B3LYP-D4/C-PCM with 12 explicit outer waters gives the aqueous species CrO₃(OH)⁻ (tetrahedral geometry, singlet state) a mean bond length from Cr to oxo of 1.611 Å, a mean bond length from Cr to hydroxide of 1.751 Å, a mean number of hydrogen bonds donated to the outer waters of 1 and a mean number of hydrogen bonds accepted from the outer waters of 6.